{"formula": "monoclinic HfO2", "sg": "P2_1/c, No. 14", "case": "complex formed by Al on the Hf site and Nb on the Hf site, charge -1, spin 1/2, about C1 symmetry, nucleus: O with 1 Nb at 2.02 Å and 2 Hf at 2.08 to 2.12 Å, 2.02 Å from the atom with the most spin", "xc": "hybrid DFT (HSE06)", "smallest-magnitude principal value of the ¹⁷O hyperfine tensor [MHz]": -3.72, "¹⁷O HFC principal value Aii (second largest in magnitude) [MHz]": 6.26, "largest-magnitude principal value of the ¹⁷O hyperfine tensor [MHz]": 8.81, "core correction A1c to the ¹⁷O Fermi-contact hyperfine coupling [MHz]": 0.82}
{"formula": "θ-Al2O3", "case": "complex formed by N on the O site and N on the O site, charge -1, spin 1/2, on the O site with 3 Al at a mean 1.79 Å and the O site with 3 Al at a mean 1.79 Å, about C2h symmetry, nucleus: O with 3 Al at 1.74 to 1.87 Å, 2.94 Å from the atom with the most spin, mean of 4 alike", "xc": "hybrid DFT (HSE06)", "remark": "this charge is never the stable one", "smallest-magnitude principal value of the ¹⁷O hyperfine tensor [MHz]": 0.56, "¹⁷O HFC principal value Aii (second largest in magnitude) [MHz]": 0.88, "largest-magnitude principal value of the ¹⁷O hyperfine tensor [MHz]": 1.05, "core correction A1c to the ¹⁷O Fermi-contact hyperfine coupling [MHz]": -0.05}